orthorhombic Ir₂Ru₃Sc₆ (Immm) was studied in HSE06, where its formation enthalpy equals -0.83 eV atom⁻¹.

Within LDA, YBi (Pm-3m) (remark: doubtful) is found to have a ⟨v_F⟩ of 3.443 10⁵ m/s.

triclinic C₁₈H₁₂N₄ (P1̄) was studied in optB86b-vdW, where its calculated VBM–CBM gap equals 1.63 eV.

Within LDA, trigonal BeCd₅Te₆ (P3m1) is found to have a calculated smallest direct gap of 0.639 eV.

monoclinic RhZn₁₃ (C2/m) was studied in HSE06, where its density of states N(E) averaged over approximately E_F ± 0.4 eV equals 0.170 states/eV per atom.

Within HSE06, monoclinic Ca₂LaNbO₆ (C2/m) (using the Sr₂LaNbO₆ cell parameters) is found to have a calculated VBM–CBM gap of 4.47 eV.

Within r2SCAN, orthorhombic Cd₂MgSSe₂ (Imm2) is found to have a conduction-band effective mass of 0.16 m_e.

Within LDA, tetragonal As₂Au₄Sc (P4₂/mnm) (remark: doubtful: it includes the strain energy of another functional's geometry) is found to have a formation enthalpy of -0.12 eV atom⁻¹.